Formula & Symmetry & Case & Functional & Distance from B to O (the nearest O among the neighbors of B and of its starting site) [Å] & Stretching force constant between B and O (the nearest O among the neighbors of B and of its starting site) [eV/Å²] & Distance from B to O (the 2nd nearest O among the neighbors of B and of its starting site) [Å] & Stretching force constant between B and O (the 2nd nearest O among the neighbors of B and of its starting site) [eV/Å²] & Distance from B to O (the 3rd nearest O among the neighbors of B and of its starting site) [Å] & Stretching force constant between B and O (the 3rd nearest O among the neighbors of B and of its starting site) [eV/Å²] \\
\hline
bixbyite In2O3 & Ia-3, #206 & B_{In} defect, In site of point symmetry C2, +2 charge state, B displaced from the lattice site on relaxation & DFT-PBEsol & 1.46 & 12.9 & 1.49 & 11.3 & 1.52 & 6.3 \\